| crystal | symmetry | method | CBM effective mass [m_e] |
|---|---|---|---|
| rhombohedral InGaAl2P4 | R3m, rhombohedral | DFT (PBEsol) | 0.34 |
| LaHTe2 | P21/m | DFT (r2SCAN) | 0.95 |